First-principles data

Q: What does DFT (LDA) give for a sheet of GaGeSe in R-3m (1 layer)?
A: The EA is 4.3 eV.

Task: estimate the hybrid DFT (HSE06) result for Ge substituting for Sn in SrSnTeO6 in P312 (1 in 6) (remark: doubtful: it includes the strain energy of another functional's geometry).
Answer: substitutional energy -0.2 eV

Task: estimate the DFT (r2SCAN) result for Cu on the Ti site (CuTi) in B2 TiRu in Pm$\bar{3}$m (12.5% Cu substitution).
Answer: mean density of states in a window of roughly ±0.4 eV centred on E$_{F}$ 0.577 states/eV per atom

Q: What does DFT-PBEsol give for the (010) surface of LiSeAsS in Cm (10.6 Å film)?
A: The ionization energy is 5.2 eV.

Task: estimate the HSEsol result for vanadium on the Ti site (14-fold site) in Ti$_{3}$NbMn$_{4}$ in Pmmm (1 out of 12).
Answer: mean density of states in a window of roughly ±0.4 eV centred on E$_{F}$ 0.747 states/eV per atom

Q: What does SevenNet-0 (machine-learned potential) give for neutral antisite As on the In sublattice (AsIn) in InGa$_{3}$PAs$_{3}$ in Pmm2 (supercell size: 32 atoms, reference: pure elements)?
A: The energy of formation is 0.9 eV.

Q: What does DFT-PBEsol give for AuAlS$_{2}$(001) surface in C2/c (slab thickness = 8.8 Å)?
A: The ionization energy is 5.7 eV.

Task: estimate the DFT (r2SCAN) result for Pb substituting for Ge in Sc2GeSe4 in I41/amd (1 in 4).
Answer: substitutional energy -0.8 eV

Task: estimate the rVV10 result for a nanosheet of NbWSnS$_{6}$ in Cm (2-layer slab).
Answer: mean density of states in a window of roughly ±0.2 eV centred on E$_{F}$ 0.410 states/eV per atom

Q: What does DFT (r2SCAN) give for FrK$_{2}$As(110) surface in Fm$\bar{3}$m (slab thickness = 11.7 Å)?
A: The specific surface energy is 0.3 J m⁻².

Q: What does PET-OMAD-S (machine-learned potential) give for KIrSe$_{2}$ in R$\bar{3}$m (remark: without LO-TO splitting)?
A: The ω$_{max}$(Γ) is 218 cm⁻¹.

Task: estimate the WC result for Hf$_{2}$Pd$_{3}$In(10$\bar{1}$0) surface in P$\bar{3}$m1 (slab thickness = 12.0 Å) (remark: doubtful: it includes the strain energy of another functional's geometry).
Answer: specific surface energy 1.8 J m⁻²

Task: estimate the hybrid DFT (HSE06) result for scheelite-type LuVO$_{4}$(101) surface (slab thickness = 9.0 Å).
Answer: EA 2.4 eV

Task: estimate the DFT-PBEsol result for Lu on the Y site (LuY) in Y$_{2}$Co$_{3}$ZnGe$_{4}$ in C222 (1 out of 6).
Answer: substitutional energy 0.3 eV

Q: What does MACE-MPA-0 (machine-learned potential) give for Hf$_{2}$FeCoNi$_{5}$ in P$\bar{1}$?
A: The G$_{H}$ is 72.81 GPa, the Hill-averaged Young's modulus is 191.7 GPa, the highest phonon frequency at q = 0 for the cell used in the calculation is 318.3 cm⁻¹, the energy relative to the composition-weighted average of Hf$_{2}$FeCo$_{6}$ and Hf$_{2}$FeNi$_{6}$ in their C2/m forms is -5.532 meV atom⁻¹, the Poisson's ratio (Hill) is 0.317 and the isotropic aggregate V$_{P}$ is 4.998 km/s.

Task: estimate the hybrid DFT (HSE06) result for a neutral Si vacancy (site 1 of 2) in a sheet of SiAs2 (48-atom cell).
Answer: EA 4.6 eV